Compound; Case; Method; Remark; Result
an O vacancy near the interface of HfO2/SiO2 on Si(110); 0.9 Å into the amorphous HfO2 from interface 2, the first interface of SiO2 with HfO2, total charge +1, reaction: H in the O vacancy → the vacancy + H on a nearby anion; HSE06; "one path at one site in one model; not checked against measurements"; Ea,fwd 3.13 eV
α-cristobalite SiO₂(101) with a single-silanol surface concentration of 4.9 × 10¹⁴ cm⁻²; "reaction O-SnBr3* + H2O → O-SnBr2(OH)* + HBr (co-reactant's ligand exchange; following O-H* + SnBr4 → O-SnBr3* + HBr; the grafted Sn is bonded to one O of the surface), 1.63 nm² cell"; transition-state theory on r2SCAN+rVV10; "this method missed its lab check on barriers; the products lie above the transition state"; "log10(r/s⁻¹) per free site from the gas at 1 Torr and 200 °C 0.0; log10(r/s⁻¹) per free site from the gas at 1 Torr and 300 °C 0.1; log10(r/s⁻¹) per free site from the gas at 1 Torr and 400 °C 0.1; log10 of the first-order rate constant in s⁻¹ for barrier crossing from the adsorbed state at 100 °C -1.4; log10 of the first-order rate constant in s⁻¹ for barrier crossing from the adsorbed state at 200 °C 1.4; log10 of the first-order rate constant in s⁻¹ for barrier crossing from the adsorbed state at 300 °C 3.2"